DFT results

| Compound | Space group | Case | Functional | Remark | Result |
|---|---|---|---|---|---|
| wurtzite AlN | P6₃mc | As(N), minimum-energy configuration at every charge state | DD-r2SCAN | not checked against measurements | minimum principal component of the elastic dipole tensor for q = 0 (positive = expansive) 23.2 eV; intermediate eigenvalue of the elastic dipole tensor in charge state 0 (positive for lattice expansion) 24.7 eV; maximum eigenvalue of the elastic dipole tensor P_ij for q = 0 (positive = expansive) 24.7 eV |
| ordered Hf₀.₅Zr₀.₅O₂ | Pc | V(Zr), atomically ordered alloy, global-minimum geometry for each charge state q | DD-r2SCAN | not checked against measurements | lowest of the three principal elastic dipole components, charge -2, Fermi level pinned to the VBM (positive = lattice dilation) -3.5 eV; P_2 (principal elastic dipole components ordered P_1 ≤ P_2 ≤ P_3, positive = expansive), q = -2, E_F = E_VBM 8.1 eV; largest eigenvalue of the defect force-dipole tensor at charge -2, with the Fermi level at the valence band edge (positive when the defect expands the lattice) 19.0 eV |
| diamond (C) | - | N(C)-N(C), minimum-energy configuration at every charge state | r²SCAN | - | lowest of the three principal elastic dipole components, charge +1, Fermi level pinned to the VBM (positive = lattice dilation) -5.4 eV; P_2 (principal elastic dipole components ordered P_1 ≤ P_2 ≤ P_3, positive = expansive), q = +1, E_F = E_VBM -5.4 eV; largest eigenvalue of the defect force-dipole tensor at charge +1, with the Fermi level at the valence band edge (positive when the defect expands the lattice) 19.5 eV |
| monoclinic HfO₂ | P2₁/c | Si(Hf)-F(O), minimum-energy configuration at every charge state | DD-r2SCAN | not checked against measurements | lowest of the three principal elastic dipole components, charge +1, Fermi level pinned to the VBM (positive = lattice dilation) -12.0 eV; P_2 (principal elastic dipole components ordered P_1 ≤ P_2 ≤ P_3, positive = expansive), q = +1, E_F = E_VBM -10.2 eV; largest eigenvalue of the defect force-dipole tensor at charge +1, with the Fermi level at the valence band edge (positive when the defect expands the lattice) 5.1 eV |
| 4H-SiC | P63mc | F on C's site, in its lowest form at each charge | HSE | not checked against measurements | minimum principal component of the elastic dipole tensor for q = 0 (positive = expansive) -6.3 eV; intermediate eigenvalue of the elastic dipole tensor in charge state 0 (positive for lattice expansion) 12.2 eV; maximum eigenvalue of the elastic dipole tensor P_ij for q = 0 (positive = expansive) 20.2 eV |
| FeSi-type CoSi | - | Ge(Co) | r²SCAN | not checked against measurements | lowest eigenvalue of the elastic dipole tensor (positive for lattice expansion) 11.8 eV; middle principal value of the elastic dipole tensor P_ij (positive = expands the crystal) 11.8 eV; maximum eigenvalue of the elastic dipole tensor P_ij (positive = expansive) 15.4 eV |
| hcp Ru | - | Co(Ru) | r²SCAN | the same calculation in PBEsol missed its lab check | lowest eigenvalue of the elastic dipole tensor (positive for lattice expansion) -5.1 eV; middle principal value of the elastic dipole tensor P_ij (positive = expands the crystal) -4.9 eV; maximum eigenvalue of the elastic dipole tensor P_ij (positive = expansive) -4.9 eV |
| β-Si3N4 | P63/m | Ga on Si's site, in its lowest form at each charge | HSE | the supercell may bias an open shell's anisotropy; not checked against measurements | minimum principal component of the elastic dipole tensor for q = 0 (positive = expansive) 7.7 eV; intermediate eigenvalue of the elastic dipole tensor in charge state 0 (positive for lattice expansion) 10.5 eV; maximum eigenvalue of the elastic dipole tensor P_ij for q = 0 (positive = expansive) 14.5 eV |
| InGaZnO₄ | P2/m | V(O)-Si(Ga), cation-ordered cell, minimum-energy defect configuration for every charge state | DD-r2SCAN | not checked against measurements | lowest of the three principal elastic dipole components, charge +1, Fermi level pinned to the VBM (positive = lattice dilation) -17.1 eV; P_2 (principal elastic dipole components ordered P_1 ≤ P_2 ≤ P_3, positive = expansive), q = +1, E_F = E_VBM -13.9 eV; largest eigenvalue of the defect force-dipole tensor at charge +1, with the Fermi level at the valence band edge (positive when the defect expands the lattice) -2.1 eV |
| zinc-blende AlAs | F4̄3m | Hᵢ-O(As), minimum-energy configuration at every charge state | HSE | not checked against measurements | minimum principal component of the elastic dipole tensor for q = 0 (positive = expansive) -17.2 eV; intermediate eigenvalue of the elastic dipole tensor in charge state 0 (positive for lattice expansion) -14.0 eV; maximum eigenvalue of the elastic dipole tensor P_ij for q = 0 (positive = expansive) 0.1 eV |
| wurtzite GaN | P6₃mc | V(N)-As(N), minimum-energy configuration at every charge state | DD-r2SCAN | not checked against measurements | lowest of the three principal elastic dipole components, charge +1, Fermi level pinned to the VBM (positive = lattice dilation) 16.2 eV; P_2 (principal elastic dipole components ordered P_1 ≤ P_2 ≤ P_3, positive = expansive), q = +1, E_F = E_VBM 22.5 eV; largest eigenvalue of the defect force-dipole tensor at charge +1, with the Fermi level at the valence band edge (positive when the defect expands the lattice) 23.5 eV |
| β-Ga₂O₃ | C2/m | Cu(Ga), minimum-energy configuration at every charge state | HSE | the supercell may bias an open shell's anisotropy; not checked against measurements | lowest of the three principal elastic dipole components, charge -1, Fermi level pinned to the VBM (positive = lattice dilation) 1.7 eV; P_2 (principal elastic dipole components ordered P_1 ≤ P_2 ≤ P_3, positive = expansive), q = -1, E_F = E_VBM 3.6 eV; largest eigenvalue of the defect force-dipole tensor at charge -1, with the Fermi level at the valence band edge (positive when the defect expands the lattice) 6.0 eV |
| zinc-blende Si₀.₅Ge₀.₅ | - | Hᵢ, atomically ordered alloy, global-minimum geometry for each charge state q | DD-r2SCAN | not checked against measurements | lowest of the three principal elastic dipole components, charge -1, Fermi level pinned to the VBM (positive = lattice dilation) -0.3 eV; P_2 (principal elastic dipole components ordered P_1 ≤ P_2 ≤ P_3, positive = expansive), q = -1, E_F = E_VBM 1.5 eV; largest eigenvalue of the defect force-dipole tensor at charge -1, with the Fermi level at the valence band edge (positive when the defect expands the lattice) 1.5 eV |
| bixbyite In2O3 | Ia-3 | Ir on In's site, in its lowest form at each charge | DD-r2SCAN | the supercell may bias an open shell's anisotropy; not checked against measurements | lowest of the three principal elastic dipole components, charge +2, Fermi level pinned to the VBM (positive = lattice dilation) -5.9 eV; P_2 (principal elastic dipole components ordered P_1 ≤ P_2 ≤ P_3, positive = expansive), q = +2, E_F = E_VBM -3.6 eV; largest eigenvalue of the defect force-dipole tensor at charge +2, with the Fermi level at the valence band edge (positive when the defect expands the lattice) -1.7 eV |
| α-Al2O3 | R-3c | N on O's site next to a vacancy of O, in its lowest form at each charge | r²SCAN | not checked against measurements | lowest of the three principal elastic dipole components, charge +1, Fermi level pinned to the VBM (positive = lattice dilation) 0.7 eV; P_2 (principal elastic dipole components ordered P_1 ≤ P_2 ≤ P_3, positive = expansive), q = +1, E_F = E_VBM 6.9 eV; largest eigenvalue of the defect force-dipole tensor at charge +1, with the Fermi level at the valence band edge (positive when the defect expands the lattice) 15.2 eV |
| anatase TiO₂ | - | V(O)-Al(Ti), minimum-energy configuration at every charge state | DD-r2SCAN | the supercell may bias an open shell's anisotropy; not checked against measurements | lowest of the three principal elastic dipole components, charge +2, Fermi level pinned to the VBM (positive = lattice dilation) 0.5 eV; P_2 (principal elastic dipole components ordered P_1 ≤ P_2 ≤ P_3, positive = expansive), q = +2, E_F = E_VBM 7.7 eV; largest eigenvalue of the defect force-dipole tensor at charge +2, with the Fermi level at the valence band edge (positive when the defect expands the lattice) 10.0 eV |
| MnP-type NiSi | Pnma | S(Ni) | RPBE | not checked against measurements | lowest eigenvalue of the elastic dipole tensor (positive for lattice expansion) 9.0 eV; middle principal value of the elastic dipole tensor P_ij (positive = expands the crystal) 12.0 eV; maximum eigenvalue of the elastic dipole tensor P_ij (positive = expansive) 12.4 eV |
| wurtzite ZnO | P63mc | In on Zn's site, in its lowest form at each charge | DD-r2SCAN | not checked against measurements | lowest of the three principal elastic dipole components, charge +1, Fermi level pinned to the VBM (positive = lattice dilation) 6.9 eV; P_2 (principal elastic dipole components ordered P_1 ≤ P_2 ≤ P_3, positive = expansive), q = +1, E_F = E_VBM 9.1 eV; largest eigenvalue of the defect force-dipole tensor at charge +1, with the Fermi level at the valence band edge (positive when the defect expands the lattice) 9.1 eV |
| alpha-quartz SiO2 | P3221 | C on Si's site next to F on O's site, in its lowest form at each charge | r²SCAN | the supercell may bias an open shell's anisotropy; not checked against measurements | minimum principal component of the elastic dipole tensor for q = 0 (positive = expansive) -4.9 eV; intermediate eigenvalue of the elastic dipole tensor in charge state 0 (positive for lattice expansion) -3.6 eV; maximum eigenvalue of the elastic dipole tensor P_ij for q = 0 (positive = expansive) 6.4 eV |
| rutile GeO2 | P42/mnm | interstitial H, in the lowest form on its migration path | HSE | not checked against measurements | lowest of the three principal elastic dipole components, charge +1, Fermi level pinned to the VBM (positive = lattice dilation) -1.6 eV; P_2 (principal elastic dipole components ordered P_1 ≤ P_2 ≤ P_3, positive = expansive), q = +1, E_F = E_VBM 4.0 eV; largest eigenvalue of the defect force-dipole tensor at charge +1, with the Fermi level at the valence band edge (positive when the defect expands the lattice) 11.3 eV |
| monoclinic ZrO2 | P21/c | W on Zr's site, in its lowest form at each charge | HSE | the supercell may bias an open shell's anisotropy; not checked against measurements | lowest of the three principal elastic dipole components, charge +1, Fermi level pinned to the VBM (positive = lattice dilation) -10.4 eV; P_2 (principal elastic dipole components ordered P_1 ≤ P_2 ≤ P_3, positive = expansive), q = +1, E_F = E_VBM -5.8 eV; largest eigenvalue of the defect force-dipole tensor at charge +1, with the Fermi level at the valence band edge (positive when the defect expands the lattice) -2.9 eV |
| CuAu-type In₀.₅Ga₀.₅As | - | Bᵢ, ordered phase of the alloy, lowest-energy point on the hopping path | r²SCAN | not checked against measurements | lowest of the three principal elastic dipole components, charge +1, Fermi level pinned to the VBM (positive = lattice dilation) 0.2 eV; P_2 (principal elastic dipole components ordered P_1 ≤ P_2 ≤ P_3, positive = expansive), q = +1, E_F = E_VBM 6.6 eV; largest eigenvalue of the defect force-dipole tensor at charge +1, with the Fermi level at the valence band edge (positive when the defect expands the lattice) 16.2 eV |
| MgO | Fm3̄m | N(O), minimum-energy configuration at every charge state | DD-r2SCAN | the supercell may bias an open shell's anisotropy; not checked against measurements | minimum principal component of the elastic dipole tensor for q = 0 (positive = expansive) -0.5 eV; intermediate eigenvalue of the elastic dipole tensor in charge state 0 (positive for lattice expansion) 5.5 eV; maximum eigenvalue of the elastic dipole tensor P_ij for q = 0 (positive = expansive) 5.5 eV |
| alpha-Ti | P6₃/mmc | Nᵢ, in the lowest-energy configuration along its migration path | r²SCAN | the same calculation in PBEsol missed its lab check | lowest eigenvalue of the elastic dipole tensor (positive for lattice expansion) 2.7 eV; middle principal value of the elastic dipole tensor P_ij (positive = expands the crystal) 2.7 eV; maximum eigenvalue of the elastic dipole tensor P_ij (positive = expansive) 4.4 eV |
| c-BN | - | V(N)-As(N), in the lowest-energy configuration along its migration path | r²SCAN | not checked against measurements | lowest of the three principal elastic dipole components, charge +1, Fermi level pinned to the VBM (positive = lattice dilation) 12.6 eV; P_2 (principal elastic dipole components ordered P_1 ≤ P_2 ≤ P_3, positive = expansive), q = +1, E_F = E_VBM 35.9 eV; largest eigenvalue of the defect force-dipole tensor at charge +1, with the Fermi level at the valence band edge (positive when the defect expands the lattice) 38.5 eV |
| Si-I | - | In(Si)-Ga(Si), minimum-energy configuration at every charge state | r²SCAN | the pair may not be bound | lowest of the three principal elastic dipole components, charge -2, Fermi level pinned to the VBM (positive = lattice dilation) 7.9 eV; P_2 (principal elastic dipole components ordered P_1 ≤ P_2 ≤ P_3, positive = expansive), q = -2, E_F = E_VBM 8.5 eV; largest eigenvalue of the defect force-dipole tensor at charge -2, with the Fermi level at the valence band edge (positive when the defect expands the lattice) 8.5 eV |
| C54 TiSi₂ | Fddd | Fᵢ, in the lowest-energy configuration along its migration path | GGA-PBEsol | a rival form or path lies close; not checked against measurements | lowest eigenvalue of the elastic dipole tensor (positive for lattice expansion) 9.8 eV; middle principal value of the elastic dipole tensor P_ij (positive = expands the crystal) 10.8 eV; maximum eigenvalue of the elastic dipole tensor P_ij (positive = expansive) 19.2 eV |
| bcc Mo | - | V(Mo)-Si(Mo), in the lowest-energy configuration along its migration path | GGA-PBEsol | a rival form or path lies close; this method missed its lab check | lowest eigenvalue of the elastic dipole tensor (positive for lattice expansion) -15.8 eV; middle principal value of the elastic dipole tensor P_ij (positive = expands the crystal) -15.8 eV; maximum eigenvalue of the elastic dipole tensor P_ij (positive = expansive) -15.5 eV |
| C-type Y₂O₃ | - | V(Y)-N(O), minimum-energy configuration at every charge state | HSE | the supercell may bias an open shell's anisotropy; not checked against measurements | minimum principal component of the elastic dipole tensor for q = 0 (positive = expansive) -3.3 eV; intermediate eigenvalue of the elastic dipole tensor in charge state 0 (positive for lattice expansion) 7.8 eV; maximum eigenvalue of the elastic dipole tensor P_ij for q = 0 (positive = expansive) 8.9 eV |
| rock-salt TiN | Fm-3m | Au on Ti's site | RPBE | not checked against measurements | lowest eigenvalue of the elastic dipole tensor (positive for lattice expansion) 13.6 eV; middle principal value of the elastic dipole tensor P_ij (positive = expands the crystal) 13.6 eV; maximum eigenvalue of the elastic dipole tensor P_ij (positive = expansive) 14.1 eV |